Computed values

Task: estimate the DFT (r2SCAN) result for SrCuIO6 [R3].
Answer: formation energy from the elements -1.1 eV/atom

Task: estimate the DFT (r2SCAN) result for tantalum iron boride (TaFeB) [P-62m].
Answer: maximum local magnetic moment 1.64 μ_B, magnetization 0.12 T, spin polarization ratio at the Fermi energy (absolute value) 28 % and min(E_non-FM) − EFM -107 meV per magnetic atom

Task: estimate the DFT (r2SCAN) result for SrPdSi [P213].
Answer: average volume per atom 23 Å^3/atom

Task: estimate the r2SCAN linear response, mean field result for cesium cobalt iron oxide (CsCoFeO4) [P2221].
Answer: Néel temperature in the mean-field approximation (linear response) 2263 K

Task: estimate the DFT (r2SCAN) result for NaAuSO4 [C2/c].
Answer: magnetic moment per atom 0.0 μB/atom

Task: estimate the DFT (r2SCAN) result for the Ca-Ru-Al compound CaRuAl2 [Cmcm].
Answer: average volume per atom 20 Å^3/atom

Q: What does DD-r2SCANH give for Be2B2O5 [Cmc21]?
A: The calculated bandgap energy is 11.8 eV.

Experimentally, Bi2O2(SeO3) (Aem2) has a formation enthalpy of -902.5 kJ/mol (polycrystal, 298.15 K, solution calorimetry).
Task: estimate the DFT (r2SCAN) result for Bi2O2(SeO3) [Cmc21].
Answer: formation energy from the elements -1.2 eV/atom

Q: What does DFT (r2SCAN) give for the Sc-Rh-Zn compound ScRhZn2 [Fm-3m]?
A: The magnetic moment per atom is 0.0 μB/atom.

Task: estimate the r2SCAN+U+rVV10 result for LiMnPO4·6H2O [R3c].
Answer: ρ_calc 2.14 g cm⁻³ and energy relative to competing phases 43 meV/atom

Q: What does DFT (r2SCAN) give for tungsten iron silicide (WFeSi) [Cmcm]?
A: The magnetovolume expansion is 1.86 % and the magnetic deformation proxy is 1.11 %.

Q: What does DFT (r2SCAN) give for LiSO3F [P63]?
A: The ρ_calc is 1.61 g cm⁻³, the energy relative to competing phases is 37 meV/atom and the atomisation energy per atom is 4.21 eV/atom.

Task: estimate the DFT (r2SCAN) result for scandium niobium carbide (Sc2NbC2) [P-3m1].
Answer: ρ_calc 4.71 g cm⁻³, energy relative to competing phases -33 meV/atom and total density of states (TDOS) at EF 0.35 per eV per atom

Task: estimate the DFT (r2SCAN) result for AgScP2Se6 [P-31c].
Answer: magnetic moment per atom 0.0 μB/atom

Q: What does r2SCAN+U give for RbHgNiF6 [F-43m]?
A: The maximum local magnetic moment is 1.32 μ_B, the magnetization is 0.08 T, the spin polarization ratio at the Fermi energy (absolute value) is 100 % and the min(E_non-FM) − EFM is 62 meV per magnetic atom.

Task: estimate the the RPA on formation and cohesion (on PBEsol's orbitals) result for beryllium arsenide (Be3As2) [I-42d] (remark: from grey As).
Answer: RPA-calculated E_form -0.19 eV/atom

Task: estimate the HSE06 with spin-orbit coupling result for barium silver antimonide (BaAgSb) [P63/mmc].
Answer: difference between the direct and fundamental band gaps (HSE06+SOC) 0.49 eV and HSE06 energy gap without minus with spin-orbit interaction 0.19 eV

Q: What does DFT-PBE give for PbGaB2O5F [Pmn21]?
A: The ρ_calc is 5.07 g cm⁻³, the energy relative to competing phases is 49 meV/atom and the atomisation energy per atom is 5.58 eV/atom.

Task: estimate the r2SCAN+U result for LiCoFeO3 [C2/m].
Answer: average volume per atom 9 Å^3/atom

Task: estimate the hybrid DFT (HSE06) result for GePO2F5 [I212121].
Answer: calculated smallest valence-to-conduction band separation at the same k-point 6.83 eV

Q: What does DFT-PBEsol give for the Na-Tl-Bi compound NaTl2Bi [P4/mmm]?
A: The ρ_calc is 9.45 g cm⁻³ and the total density of states (TDOS) at EF is 0.63 per eV per atom.

Task: estimate the DFT (r2SCAN) result for Sc2Ir5Pt [P4/mmm].
Answer: calculated bandgap energy 0.0 eV

Q: What does DFT (r2SCAN) give for Ba2RhNbO6 [P4/mmm]?
A: The ρ_calc is 7.04 g cm⁻³, the energy relative to competing phases is 54 meV/atom and the atomisation energy per atom is 5.93 eV/atom.

Q: What does DFT (r2SCAN) give for NaEuPt2Tl [Cc]?
A: The formation energy from the elements is -0.6 eV/atom.

Q: What does DFT-PBE give for the Zr-Nb-Co compound ZrNbCo [Fddd]?
A: The average volume per atom is 17 Å^3/atom.

Q: What does DFT-PBEsol give for lithium nickel hydride (LiNi2H2) [P-3m1]?
A: The ρ_calc is 5.74 g cm⁻³ and the total density of states (TDOS) at EF is 0.34 per eV per atom.

Q: What does DFT (r2SCAN) give for barium indium telluride (BaIn2Te4) [Cccm]?
A: The formation energy from the elements is -1.0 eV/atom.

Q: What does a fit to the RPA's screening (on r2SCAN's bands) give for potassium silver arsenide (K2AgAs) [Cmcm]?
A: The screening parameter μ is 1.13 Å⁻¹.

Q: What does DFT-PBE give for the Nd-Tl compound Nd3Tl [Pm-3m] (remark: 4f moments left out)?
A: The magnetic moment per atom is 0.0 μB/atom.

Q: What does r2SCAN+rVV10 give for Pb2ThKrO4 [P4/mmm]?
A: The magnetic moment per atom is 0.0 μB/atom.

Task: estimate the r2SCAN+U result for CsMnCl4 [P4/mmm].
Answer: maximum local magnetic moment 3.88 μ_B, magnetization 0.26 T, spin polarization ratio at the Fermi energy (absolute value) 100 % and min(E_non-FM) − EFM 6 meV per magnetic atom

Q: What does DFT (r2SCAN) give for francium copper fluoride (FrCuF3) [C2/c]?
A: The magnetic moment per atom is 0.0 μB/atom.